Calculated properties

formula  symmetry  functional  theoretical band gap with spin-orbit coupling [eV]
BaLaPt8B2  P6/mmm  r2SCAN meta-GGA  0.00
monoclinic TaYbH7  P21/m, no. 11  r2SCAN meta-GGA  0.00
Sr3Pd4Bi2  C2/m  HSE06 hybrid DFT  0.00
tetragonal Ni15NbSb4  P4/mmm, no. 123  r2SCAN meta-GGA  0.00